With DFT-HSE06, we obtain for the TiNiSi-type PtTiGe (001) surface (thickness t = 11.2 Å) an electronic DOS in a window of about ±0.2 eV centered on the Fermi energy of 0.311 states/eV per atom. Calculations on a (11-20) slab of titanium rhodium carbide (Ti2RhC) in R-3m (thickness t = 4.4 Å) with AM05 (remark: doubtful: it includes the strain energy of another functional's geometry) yield a surface energy per unit area of 2.82 J/m².